Simulation summary

[r2SCAN meta-GGA] Ca-Au-Bi compound Ca8AuBi5 (space group I-4, #82), point defect Bi_i^{0}, 28-atom supercell, elemental reference states (remark: doubtful: it includes the strain energy of another functional's geometry): formation energy = 0.08 eV
[DFT-LDA] Zr-Sn-Bi compound Zr6SnBi2 (space group P31m, #157), point defect Vac_Zr^{0} (4-fold site), 27-atom supercell, elemental reference states (remark: doubtful: it includes the strain energy of another functional's geometry): formation energy = 1.15 eV
[MACE-MPA-0 (machine-learned potential)] Zn6S5Se (space group Pm, #6), point defect Vac_S^{0} (site 4 of 5), 24-atom supercell, elemental reference states: formation energy = 3.84 eV
[r2SCAN meta-GGA] Mg-Au-Bi compound Mg6AuBi2 (space group P-62m, #189), point defect Bi_Mg^{0} (10-fold site), 27-atom supercell, elemental reference states: formation energy = 1.48 eV
[r2SCAN+rVV10] In3Ga5As8 (space group Pm), neutral In vacancy (site 1 of 3), 32-atom cell, from the pure elements (remark: doubtful): formation energy = 3.40 eV
[DFT-LDA] tin sesquiselenide (Sn2Se3) (space group R-3m, #166), point defect Vac_Sn^{0}, 35-atom supercell, Sn-rich conditions (remark: doubtful: it includes the strain energy of another functional's geometry): formation energy = 1.77 eV
[GGA-PBEsol] ordered In0.375Ga0.25Al0.375As (space group Cm, #8), point defect Vac_Al^{0} (site 3 of 3), 48-atom supercell, elemental reference states (remark: doubtful: it relaxed to a cell whose proportions differ from the given one's by over 8%): formation energy = 2.84 eV
[GGA-PBEsol] KCrS2 (space group R3m), neutral K interstitial, 28-atom cell, from the pure elements: formation energy = 2.51 eV